Calculated properties

1. HfZrO4 (space group Pc), N on O's site, polar orthorhombic phase, Hf and Zr in alternate (001) planes, charge 0, spin 1/2, on the O site with 2 Hf and 1 Zr at a mean 2.11 Å, about C1 symmetry, nucleus: Zr with 6 O at 2.04 to 2.29 Å and 1 N at 2.20 Å, 2.2 Å from the atom with the most spin: PBEsol on HSE06 geometries (remark: this charge is never the stable one) quadrupole interaction constant eQV_zz/h for zirconium-91 14.7 MHz, spin-up minus spin-down electron count in the atom's Voronoi cell -0.005 electrons
2. m-ZrO₂, O-site Cl (Cl_O), charge +2, spin 1/2, on the O site with 3 Zr at a mean 2.09 Å, about C1 symmetry, nucleus: Zr with 6 O at 2.02 to 2.33 Å and 1 Cl at 2.45 Å, 2.33 Å from the atom with the most spin: PBEsol on HSE06 geometries (remark: this charge is never the stable one; the sign means little, as η is near 1) quadrupole interaction constant eQV_zz/h for zirconium-91 28.2 MHz